DFT results

Within HSE06 on r²SCAN geometries, a Zn atom (bonded to 5 O; to 4 O without the defect; 3.61 Å from the defect) at an O vacancy (charge +2; the missing O was bonded to 1 In and 3 Zn; nearest metals Zn at 2.0 Å, Zn at 2.3 Å, In at 2.6 Å, Zn at 2.7 Å and Zn at 3.3 Å) in amorphous indium-zinc oxide (1:3 In:Zn) (remark: such values missed their lab check; a learned potential made the glass) is found to have a quadrupole coupling C_Q of ⁶⁷Zn of -13.7 MHz. Within DFT-r2SCAN, a Zn atom (bonded to 4 O and 1 H; to 4 O without the defect; 1.83 Å from the defect) at an O vacancy holding two H (charge 0; as two H on metals; the missing O was bonded to 4 In; nearest metals In at 2.1 Å, In at 2.3 Å, In at 2.3 Å, In at 2.5 Å and Zn at 3.5 Å) in amorphous InGaZnO4 of low density (5.53 g/cm³) (remark: such values missed their lab check; a learned potential made the glass; the structure isn't a minimum in HSE06) is found to have a quadrupole coupling C_Q of ⁶⁷Zn of 23.8 MHz and a field-gradient asymmetry η of 0.55.